Substitutional Cu on the Ni site (CuNi) in RhPt9Ni2 [P4/mmm, No. 123] (site fraction 1/8) was studied in r2SCAN, where its DOS within ~0.4 eV of E_F equals 1.173 states/eV per atom, its near-E_F spin polarization equals -28.25 %, its cell spin magnetic moment equals 20.77 μB and its max. atomic spin moment m_s equals 1.090 μB.
Within PBEsol, V substituting for Ti in ScTiNi [P-62m] (1 in 9) is found to have a DOS within ~0.4 eV of E_F of 0.961 states/eV per atom, a near-E_F spin polarization of 0.68 %, a cell spin magnetic moment of 0.602 μB and a max. atomic spin moment m_s of 0.427 μB.
A neutral O vacancy in ScTiO [P4/nmm] (24-atom cell) was studied in HSE06, where its DOS within ~0.4 eV of E_F equals 0.546 states/eV per atom.
Within r2SCAN+SOC, substitutional Hg on the Al site (HgAl) in PtPdAl [Pnma, No. 62] (site fraction 1/8) is found to have a DOS within ~0.4 eV of E_F of 0.343 states/eV per atom.
CdCu5As2S6Se2 [P1, No. 1] (middle dopant–dopant configuration) was studied in r2SCAN, where its DOS within ~0.4 eV of E_F equals 0.291 states/eV per atom and its pair interaction energy (negative = attractive) equals -0.073 eV.
Within LDA, substitutional Ir on the Co site (IrCo) (next to 9 Co and 3 Ni) in Co3Ni2Cu2 [R3m, No. 160] (x_Ir = 16.7%) is found to have a DOS within ~0.4 eV of E_F of 1.133 states/eV per atom, a near-E_F spin polarization of -48.47 %, a cell spin magnetic moment of 10.08 μB and a max. atomic spin moment m_s of 1.593 μB.
Substitutional Pb on the Ti site (PbTi) in anti-CdI2-type Ti2O (site fraction 1/18) was studied in GFN1-xTB (tight binding), where its DOS within ~0.4 eV of E_F equals 2.703 states/eV per atom.
The neutral Pt vacancy (VPt) (11-fold site) in Pt5SiBi [P4/mmm, No. 123] (28-atom host supercell) was studied in r2SCAN, where its DOS within ~0.4 eV of E_F equals 0.398 states/eV per atom.
A neutral N interstitial defect (N_i) in C15 CaRh2 (24-atom host supercell) was studied in LAK, where its DOS within ~0.4 eV of E_F equals 0.749 states/eV per atom.
Ta3WS7Se [Cm, No. 8] was studied in rev-vdW-DF2, where its DOS within ~0.4 eV of E_F equals 0.507 states/eV per atom.
Within LDA, substitutional O on the N site (O_N) (next to 3 Hf and 3 V) in HfV3Ga2N2 [P3m1, No. 156] (site fraction 1/8) is found to have a DOS within ~0.4 eV of E_F of 0.696 states/eV per atom.
Nb2PdPtGe2 [Pmc21] was studied in LDA, where its DOS within ~0.4 eV of E_F equals 0.619 states/eV per atom.
CaLa2SbN [P4/mmm, No. 123] was studied in PBEsol, where its DOS within ~0.4 eV of E_F equals 0.660 states/eV per atom.
Ta2TiSi3C6 [P3m1, No. 156] was studied in BEEF-vdW, where its DOS within ~0.4 eV of E_F equals 0.306 states/eV per atom.
Within r2SCAN, BaPd6Si4 [P-6m2, No. 187] is found to have a DOS within ~0.4 eV of E_F of 0.387 states/eV per atom.
The neutral Mn vacancy (VMn) in ZrMnPt2 [P4/mmm, No. 123] (32-atom host supercell) was studied in PBEsol, where its DOS within ~0.4 eV of E_F equals 0.578 states/eV per atom, its near-E_F spin polarization equals -68.08 %, its cell spin magnetic moment equals 19.9 μB and its max. atomic spin moment m_s equals 3.451 μB.
Within r2SCAN-L, Cd substituting for W in δ-WN [P-6m2] (1 in 18) is found to have a DOS within ~0.4 eV of E_F of 0.396 states/eV per atom.
Within HSE06, Hf3Zr4Sc5Co2Bi4 [Amm2, No. 38] is found to have a DOS within ~0.4 eV of E_F of 0.516 states/eV per atom and a formation energy referenced to the Amm2 phases of Hf4Zr2CoBi2 and Zr2Sc4CoBi2 of 26.62 meV atom⁻¹.
Substitutional Pt on the Ni site (PtNi) (site 3 of 4) in PdNi7 [P4/mmm, No. 123] (x_Pt = 14.3%) was studied in HSE06, where its DOS within ~0.4 eV of E_F equals 0.398 states/eV per atom, its near-E_F spin polarization equals -45.19 %, its cell spin magnetic moment equals 6.301 μB and its max. atomic spin moment m_s equals 1.216 μB.
Within HSE06, the neutral W vacancy (VW) in NbWMoCo5 [Amm2, No. 38] (32-atom host supercell) is found to have a DOS within ~0.4 eV of E_F of 0.440 states/eV per atom, a near-E_F spin polarization of 8.72 %, a cell spin magnetic moment of 35.75 μB and a max. atomic spin moment m_s of 2.088 μB.
Substitutional In on the Ni site (InNi) in CaF2-type NiSi2 (site fraction 1/16) was studied in r2SCAN (remark: doubtful), where its DOS within ~0.4 eV of E_F equals 0.320 states/eV per atom.
Substitutional W on the Co site (WCo) in Co3Si [P63/mmc, No. 194] (site fraction 1/18) was studied in LDA, where its DOS within ~0.4 eV of E_F equals 1.236 states/eV per atom.
Hf4Co7Si6 [Im-3m] was studied in revTPSS, where its DOS within ~0.4 eV of E_F equals 0.508 states/eV per atom.
Within HSEsol, Mg3Sc4Cu [P4/mmm, No. 123] is found to have a DOS within ~0.4 eV of E_F of 0.665 states/eV per atom.